Si (space group Fd-3m), ordered alloy with Mg substituting for 1 of 16 Si atoms, F-43m Si15Mg cell, zero net charge, (111)[11-2] shear deformation with all other strains free to relax; PBEsol (remark: the structure may change to another form before the highest stress); true shear stress (at 5.2% shear strain): 0.98 GPa; true shear stress (at 8.8% shear strain): 2.00 GPa; true shear stress (at 12.2% shear strain): 2.80 GPa; true shear stress (at 15.8% shear strain): 3.39 GPa; true shear stress (at 19.2% shear strain): 3.69 GPa; true shear stress (at 21% shear strain): 3.64 GPa
C2H2 on (131)-oriented C54 TiSi2 with a mixed Si/Ti terminating layer (crystal axes chosen so that a < b < c); detailed balance with unit sticking on rev-vdW-DF2 (remark: this method missed its lab check on binding energies); log10 of the desorption rate constant in s⁻¹ (200 °C): -12.8; log10 of the desorption rate constant in s⁻¹ (300 °C): -7.6; log10 of the desorption rate constant in s⁻¹ (400 °C): -3.9
amorphous hydrogenated silicon carbide (a-SiC:H) containing 42 at.% hydrogen (Si40C44H60 model), reaction Si-C + CH3OH → Si-OCH3 + H-C of one molecule with one Si-C bond, at one 1.88 Å bond picked as typical, with the attacked Si bonded to 3 C and 1 Si, and the leaving C to 2 H and 2 Si at angles of 101°, 113° and 116° to the bond, before the molecule comes; r2SCAN+rVV10 (remark: the glass is a bond-switching model); Bader charge of the attacked Si: 2.09 e; Bader charge of the leaving C: -1.44 e
gaseous SiOFBr, name: bromofluorooxosilicon; binary-encounter-Bethe (BEB) theory on G0W0 levels//ωB97X-D3(BJ) (remark: not checked against measurements); total electron-impact ionization cross section at 100 eV: 8.73 Å²; total electron-impact ionization cross section at 200 eV: 7.18 Å²; total electron-impact ionization cross section at 500 eV: 4.34 Å²; total electron-impact ionization cross section at 1000 eV: 2.66 Å²
α-quartz SiO2 (space group P3221), Ga on Si's site next to Mg on Si's site, charge 0, spin 1/2, about C1 symmetry, nucleus: Si with 4 O at 1.56 to 1.64 Å, 3.96 Å from the atom with the most spin; r2SCAN on HSE06 geometries (remark: the isotropic part lacks core polarization); isotropic ²⁹Si hyperfine coupling a: -0.08 MHz; axial ²⁹Si hyperfine coupling b (A∥ = a + 2b): -0.25 MHz
beta-Ga2O3 (space group C2/m), Fe on Ga's site next to Hf on Ga's site, charge +1, spin 5/2, on the Ga site with 6 O at a mean 2.00 Å and the Ga site with 6 O at a mean 2.00 Å, about C1 symmetry, nucleus: O with 3 Ga at 1.87 to 2.10 Å and 1 Fe at 2.05 Å, 2.05 Å from the atom with the most spin; HSE06; principal ¹⁷O hyperfine value (smallest in size): -6.90 MHz; principal ¹⁷O hyperfine value (middle in size): -7.13 MHz; principal ¹⁷O hyperfine value (largest in size): -15.8 MHz; core-polarization part of the isotropic ¹⁷O hyperfine coupling: 2.35 MHz
GaP, Pd_Ga defect, total magnetic moment 2 μB for q = +1 and 3 μB for q = 0; HSE06 (remark: the spin is unsure); transition level above valence band (+1/0): 0.15 eV; transition level below conduction band (+1/0): 2.11 eV
bixbyite In2O3 (space group Ia-3), Ge on In's site next to Mg on In's site, charge +1, spin 1/2, on the In site with 6 O at a mean 2.18 Å and the In site with 6 O at a mean 2.19 Å, about C1 symmetry, nucleus: In with 5 O at 2.09 to 2.19 Å, 2.6 Å from the atom with the most spin; r2SCAN on HSE06 geometries (remark: a lower, rearranged state exists; the isotropic part lacks core polarization); isotropic ¹¹⁵In hyperfine coupling a: -182 MHz; axial ¹¹⁵In hyperfine coupling b (A∥ = a + 2b): 1.01 MHz
splitting of surface-bound AlI3 into surface-bound AlI2 and I on the Al/Ni-terminated (110) face of NiAl already carrying 8.5 CO adsorbates per square nanometer, 0.94 nm² of surface per periodic cell; harmonic transition-state theory on RPBE//rev-vdW-DF2 (remark: may be too fast, as any rise to the separated fragments isn't counted; the reactant is unbound in this method, so this means little); log10 of the forward rate constant in s⁻¹ (200 °C): -5.2; log10 of the forward rate constant in s⁻¹ (300 °C): -2.3; log10 of the forward rate constant in s⁻¹ (400 °C): -0.2
hydroxylated monoclinic ZrO2(-111), with 4.5 bridging OH per nm², reaction O-H* + Sn(NMe2)4 → O-Sn(NMe2)3* + HNMe2 (first ligand exchange), 1.33 nm² cell; RPBE//r2SCAN+rVV10 (remark: not checked against measurements); reaction energy (from the separated reactants to the separated products): 0.31 eV; reaction energy (from the separated reactants to the separated products, at the best site found): -0.67 eV; reaction energy (from the separated reactants to the adsorbed products, before desorption): 0.94 eV; desorption energy of the gaseous product: -0.63 eV
CoSi (space group P2_13), freestanding 1.86 nm (110) film, 36 layers of atoms, both sides ending in Si and cut 0.58 Å out from the next Co/Si plane, temperature 300 K, conduction along [001]; RPBE on rescaled r2SCAN geometries (remark: not checked against measurements; functionals differ widely on its moments); ballistic conductance per width: 4.69 G₀/nm; ballistic conductance per cross-sectional area: 0.192 ×10¹⁵ S/m²; ratio to the bulk's ballistic conductance per area: 2.55; ratio to the bulk's conductivity (at the same constant relaxation time): 2.16; share of the ballistic conductance in the majority spin channel: 59 %
a-In–Ga–Zn–O with cation ratio In:Ga:Zn = 1:3:2, Ga atom (bonded to 4 O; 2.98 Å from the defect) at interstitial H (charge +1; as a hydroxyl; nearest metals Zn at 2.3 Å, Ga at 2.3 Å, Zn at 2.8 Å, Ga at 2.9 Å and Ga at 3.0 Å); HSE06 on r2SCAN geometries (remark: such values missed their lab check; a learned potential made the glass; includes a lasting rearrangement of the glass); quadrupole coupling C_Q of ⁷¹Ga: 14.4 MHz
amorphous InGaO_x (In/Ga = 2/1), Ga atom (neighbours O at 1.80, 1.84, 1.86 and 1.94 Å; nearest metal In at 3.11 Å; 3.66 Å from the defect) at an O vacancy (charge +2; the missing O was bonded to 4 In; nearest metals In at 1.8 Å, In at 2.3 Å, In at 2.5 Å, In at 2.8 Å and Ga at 3.5 Å); r²SCAN (remark: such values missed their lab check; a learned potential made the glass; includes a lasting rearrangement of the glass); quadrupole coupling C_Q of ⁷¹Ga: -20.1 MHz; field-gradient asymmetry η: 0.82
reaction Co(acac)2(g) + (CH3)3CNH2(g) → Co(s) + 2 OCHCHCO(g) + CHCNH2(g) + 3 C2H6(g), acac: acetylacetonate; optB88-vdW//rev-vdW-DF2 (remark: this method missed its lab check, putting depositions too far uphill); electronic reaction energy: 5.30 eV; reaction free energy with each gas at 1 bar (200 °C): 1.60 eV; reaction free energy with each gas at 1 bar (300 °C): 0.91 eV; reaction free energy with each gas at 1 bar (400 °C): 0.23 eV
O vacancy near the interface of monoclinic HfO2(001) on amorphous SiO2, 6.0 Å into the amorphous SiO2 from interface 1, total charge 0, reaction: Si-Si + HF → Si-F + H-Si; HISS + transition-state theory with a kT/h prefactor (remark: one path at one site in one model; not checked against measurements); log10 of the zero-point-corrected forward rate per second (at 125 °C): -10.7; log10 of the zero-point-corrected forward rate per second (at 400 °C): -0.8; log10 of the zero-point-corrected reverse rate per second (at 125 °C): -25.1; log10 of the zero-point-corrected reverse rate per second (at 400 °C): -9.4
θ-Al2O3 (space group C2/m), Pt migration by the interstitial mechanism, path: the lowest for long-range travel along one line, charge +2; PBEsol (remark: not checked against measurements); migration barrier: 0.96 eV
amorphous HfO2 with 6.7 OH per nm², O atom (in C4H10O3P; bonded to H and P; donating an H bond to O) of reacted BuPO3H2 (split into C4H10O3P (on Hf) and H (on O)), coverage 0.42 per nm²; r2SCAN on r2SCAN+rVV10 geometries (remark: one small patch, and a learned potential made the glass; other products may be lower); Bader charge of O (ground state): -1.49 e; Bader charge of O (with the core hole, counting its charge): -0.86 e; adsorbate's gain of Bader electrons with the core hole (which overstates the charge transfer): 0.19
a free-standing (010) film of 6 cation layers cut from polar orthorhombic (Pca21) ZrO2, polar axis c, 2×1 cell, bare, doped with 2 La for Zr and 1 O vacancy per 54 Å² cell, dopants in the outermost cation layer; LDA on r2SCAN+rVV10 geometries (remark: the same calculation in r2SCAN+rVV10 missed its lab check; includes a lasting rearrangement of the host; the doped film is only metastable with the dopants in the middle); segregation energy from the film's middle (negative if favorable): -0.440 eV per La
reaction HfH(cyclo[CCHCHCHCH])CpCl* → HfHCpCl* + cyclo[CCHCHCHCH]* on Hf/N-terminated HfN(100); optB88-vdW//rev-vdW-DF2 (remark: the same calculation in rev-vdW-DF2 missed its lab check); activation barrier from the adsorbed reactant: 1.58 eV
a-In–Ga–Zn–O with cation ratio In:Ga:Zn = 3:2:1, O atom (bonded to 1 In and 2 Ga; 2.65 Å from the defect) at interstitial H (charge +1; as a hydroxyl; nearest metals Ga at 2.2 Å, Ga at 2.4 Å, Zn at 2.5 Å, In at 3.0 Å and In at 3.0 Å); LAK on r2SCAN geometries (remark: such values missed their lab check; a learned potential made the glass); quadrupole coupling C_Q of ¹⁷O: 5.89 MHz
amorphous Ga-Zn oxide (Ga:Zn = 1:1), Ga atom (with a share of the trapped electrons; neighbours O at 1.86, 1.91 and 1.93 Å; nearest metal Zn at 2.43 Å; 1.45 Å from the defect) at an O vacancy (charge 0; the missing O was bonded to 1 Ga and 2 Zn; nearest metals Ga at 1.4 Å, Zn at 1.5 Å, Zn at 1.8 Å, Ga at 3.3 Å and Ga at 3.4 Å); r²SCAN (remark: such values missed their lab check; a learned potential made the glass); quadrupole coupling C_Q of ⁷¹Ga: -22.6 MHz; field-gradient asymmetry η: 0.33
splitting of surface-bound SiH3N(CH3)2 into surface-bound SiH2N(CH3)2 and H on the Ni/Si-terminated (111) face of NiSi already carrying 8.6 CO adsorbates per square nanometer, 1.16 nm² of surface per periodic cell; RPBE//rev-vdW-DF2 (remark: the surface itself rearranges; the barrier may be too high, as the path starts above the reactants' lowest state; the layer rearranges into a higher form than its reference, and a lower one may exist; the reactant is unbound in this method, so this means little); activation barrier from the adsorbed reactant: 1.20 eV
rutile GeO2 (space group P42/mnm), Pt on Ge's site, in the growth that favours it most, with chemical potentials relative to the elements of 0 eV for Pt and -3.25 eV for Ge; r2SCAN with HSE06 band edges (remark: not checked against measurements); formation energy with Fermi level at valence band top (charge +1): -0.42 eV; formation energy with Fermi level at valence band top (charge 0): 0.55 eV; formation energy with Fermi level in mid gap: 0.55 eV
CO adsorbed on Si-terminated PtSi(011) (axes b < a < c) precovered with 5.1 Cl per nm², 1.58 nm² cell; RPBE//rev-vdW-DF2 (remark: the same calculation in rev-vdW-DF2 missed its lab check on clean surfaces); adsorption energy (negative if bound): 0.09 eV; change in adsorption energy from the clean surface (positive if weaker): 0.43 eV
the reaction Si2H6* → 2 SiH3* on Si-terminated IrSi(011) (axes b < a < c) precovered with 4.4 PF3 per nm², 1.57 nm² cell; harmonic transition-state theory on r2SCAN+rVV10//rev-vdW-DF2 (remark: the same calculation in rev-vdW-DF2 missed its lab check on clean surfaces' barriers; an adsorbed state may be short-lived; only an estimate, as no saddle converged; further bonds break past the saddle); log10 of the backward rate constant in s⁻¹ (300 °C, per site at unit coverages): -8.7
a-InGaZnO4 surface at a coverage of 6.9 OH/nm², band of the antisymmetric deformation of CH3 bonded to C (2 modes per cell) at the reacting site after the step O-H* + ZnEt2 → O-ZnEt* + C2H6, cell covering 1.2 square nanometres; PBEsol (remark: not checked against measurements; one small patch, and a learned potential made the glass; the product may have lower forms; rough, from few k-points); infrared intensity (per cell, summed over both in-plane directions): 7.9 km/mol
rhombohedral LaAlO3, Si_i defect, in the lowest-energy configuration along its migration path; HSE06 (remark: rough, as the host's stress is far from linear; depends on the cell's size; a rival form or path lies close; not checked against measurements); lowest principal value of the elastic dipole (positive if it expands the crystal) (charge 0): 22.3 eV; middle principal value of the elastic dipole (positive if it expands the crystal) (charge 0): 28.6 eV; highest principal value of the elastic dipole (positive if it expands the crystal) (charge 0): 36.7 eV
MgAl2O4 spinel, Se_O defect, at the chemical-potential limit giving the lowest formation energy, Δμ(Se) = -0.04 eV, Δμ(O) = -3.33 eV (elemental references); r2SCAN with HSE06 band edges (remark: an unsure finite-size correction; not checked against measurements); formation energy with Fermi level at valence band top (charge +4): -2.64 eV; formation energy with Fermi level at valence band top (charge +3): -1.46 eV
WS2 (space group P6_3/mmc), 2H, tensile loading ∥ [10-10], uniaxial stress state; rev-vdW-DF2; true tensile stress (at 15% tensile strain): 22.4 GPa; true tensile stress (at 17.5% tensile strain): 24.3 GPa; true tensile stress (at 20% tensile strain): 25.9 GPa; true tensile stress (at 22.5% tensile strain): 27.0 GPa; true tensile stress (at 25% tensile strain): 27.8 GPa; true tensile stress (at 27.5% tensile strain): 28.0 GPa
a-In–Ga–Zn–O with cation ratio In:Ga:Zn = 2:3:1, O atom (neighbours Ga at 1.86 Å (which has 3 O), Ga at 1.90 Å (4 O), In at 2.48 Å (5 O); 3.23 Å from the defect) at an O vacancy holding one H (charge 0; as H on metal; the missing O was bonded to 1 In, 2 Ga and 1 Zn; nearest metals Ga at 1.9 Å, Zn at 2.1 Å, Ga at 2.5 Å, In at 2.7 Å and Ga at 3.3 Å); r²SCAN (remark: not checked against measurements; a learned potential made the glass; it may ionize in a larger cell; this form is never the stable one in HSE06); isotropic ¹⁷O hyperfine coupling: -102 MHz; principal ¹⁷O hyperfine value (smallest in size): -89.0 MHz; principal ¹⁷O hyperfine value (middle in size): -90.0 MHz; principal ¹⁷O hyperfine value (largest in size): -128 MHz
an intermediate of the gas-phase ligand exchange Sc(Me-amd)Cp2 + SiH2Cl2 → ScCp2Cl + SiH2ClN(C(CH3)(NCH3))(CH3), singlet, with both the old and the new bonds; Me-amd: N,N'-dimethylacetamidinate; ωB97X-D3(BJ); Sc-N distance (bond that the reaction breaks): 2.24 Å; Sc-N Mayer bond order (bond that the reaction breaks): 0.50; Si-Cl distance (bond that the reaction breaks): 2.18 Å; Si-Cl Mayer bond order (bond that the reaction breaks): 0.80; Sc-Cl distance (bond that the reaction forms): 2.63 Å; Sc-Cl Mayer bond order (bond that the reaction forms): 0.49
single interstitial Ca atom in a-Zn2SiO4, EF = Eg/2 above the VBM; HSE06 on r2SCAN geometries (remark: not checked against measurements; a learned potential made the glass); most stable charge state: 2 e